Compound  Symmetry  System  Functional  Remark  Result
InGa3Al2As6  P1  neutral Al vacancy, 36-atom cell  r2SCAN  -  average outward displacement of the defect's nearest neighbors -0.198 Å; maximum change in position of a host atom 0.239 Å
Zr₂TiC₂  C2/m  neutral Zr vacancy (5-fold site), 30 atoms per supercell  r2SCAN  -  average outward displacement of the defect's nearest neighbors 0.133 Å; maximum change in position of a host atom 0.202 Å
Sc5PdNi4  P4/mmm  neutral Ni vacancy (site 1 of 2), 40-atom cell  r2SCAN  -  average outward displacement of the defect's nearest neighbors -0.014 Å; maximum change in position of a host atom 0.113 Å
Sr2AgCu3P4  P-4m2  neutral Ag-on-P antisite (site 1 of 3), 30-atom cell  r2SCAN  -  average outward displacement of the defect's nearest neighbors 0.198 Å; maximum change in position of a host atom 0.220 Å
ordered Sn₀.₅Ge₀.₅Se  P3m1  neutral Ge vacancy (site 2 of 3), 36 atoms per supercell  r2SCAN  -  average outward displacement of the defect's nearest neighbors 0.171 Å; maximum change in position of a host atom 0.480 Å
Ta₂Sn₃SSe₉  P1  neutral Se vacancy (site 9 of 9), 30 atoms per supercell  r2SCAN+D3(BJ)  -  average outward displacement of the defect's nearest neighbors 0.056 Å; maximum change in position of a host atom 0.508 Å
ThCo₉Si₂  I4₁/amd  neutral Si vacancy, 24 atoms per supercell  r2SCAN  -  average outward displacement of the defect's nearest neighbors -0.105 Å; maximum change in position of a host atom 0.183 Å
Ba₃FeTa₂O₉  P-3m1  neutral O vacancy (next to 1 Fe and 1 Ta), 30 atoms per supercell  r2SCAN  -  average outward displacement of the defect's nearest neighbors 0.015 Å; maximum change in position of a host atom 0.091 Å
Zn₂Ga₃Al₆  R-3m  neutral Al vacancy (next to 9 Al and 3 Zn), 44 atoms per supercell  r2SCAN  doubtful: the cell, or its vacuum, may be too small for this result  average outward displacement of the defect's nearest neighbors -0.041 Å
In2BiSbTe4  P2/m  neutral Sb vacancy, 32-atom cell  r2SCAN  -  average outward displacement of the defect's nearest neighbors 0.131 Å; maximum change in position of a host atom 0.191 Å
Ti2Al  P-62m  neutral Ti-on-Al antisite, 36-atom cell  r2SCAN  -  average outward displacement of the defect's nearest neighbors 0.017 Å; maximum change in position of a host atom 0.033 Å
TaPtSe2Te2  P-3m1  neutral Se-on-Pt antisite, 24-atom cell  r2SCAN+rVV10  -  average outward displacement of the defect's nearest neighbors 0.140 Å; maximum change in position of a host atom 0.142 Å